Calculated properties

r2SCAN predicts that Cu1 Ga3 P2 Se2 [P-4m2, No. 115] has an εs of 12.